Crystal & Space group & Case & Functional & Remark & Result \\
\hline
KClF4 & I4/mcm & - & GGA-PBEsol & - & E$_{form}$ -1.5 eV/atom \\
Mg2Ag3Zn & R-3m & - & MACE-MPA-0 (machine-learned potential) & - & c$_{44}$ 24.80 GPa \\
InGa2PSb2 & Imm2 & +2.4% uniaxial strain along [100] & GGA-PBEsol & - & volume 28 Å^3/atom \\
hcp Y & P6$_3$/mmc, no. 194 & +1.5% uniaxial strain along [11-20], other dimensions held & LDA & without LO-TO splitting & top zone-centre optical mode 153 cm⁻¹ \\
cubic Zn$_4$Cu$_4$AsP$_3$ & P$\bar{4}$3m, no. 215 & - & SevenNet-0 (machine-learned potential) & - & lowest optical phonon frequency at Γ (imaginary shown as negative) -26.84 cm⁻¹ \\
hexagonal Zn$_2$La & P6/mmm, no. 191 & at 4 GPa & GGA-PBEsol & - & a 4.556 Å; c 3.365 Å; ρ$_{calc}$ 7.401 g/cm³; mean nearest-neighbour (NN) spacing 2.795 Å; smallest first-neighbour distance of zinc 2.631 Å; d$_{max}$ from Zn to its first coordination shell 2.631 Å \\
AgCuCd & Imma & +0.75% uniaxial strain along [001] & GGA-PBEsol & - & volume 16 Å^3/atom \\
orthorhombic ZnSiO$_3$ & Ibam, no. 72 & +1.5% uniaxial strain along [100] & LDA & - & effective mass of electrons 0.52 m_0 \\